DFT results

Formula, Space group, Functional, Result
Mo3RuNi2Si3, #156, SevenNet-l3i5 (machine-learned potential), formation energy per atom -0.14 eV atom⁻¹
Ga4P2AsSb, #38, DFT-r2SCAN, longitudinal sound speed in the polycrystalline material 5.272 km/s; transverse acoustic velocity vT in polycrystalline form 3.114 km/s; Debye temperature from elastic constants 361.8 K
Be3PbS2Se2, #160, PET-OMat-S (machine-learned potential), elastic stiffness constant C11 106.1 GPa; elastic stiffness constant C12 36.93 GPa; elastic stiffness constant C13 28.08 GPa; elastic stiffness constant C33 105.1 GPa; elastic stiffness constant C44 -64.36 GPa
Sr2CoAlO5, #46, PBE+U, formation energy per atom -2.76 eV atom⁻¹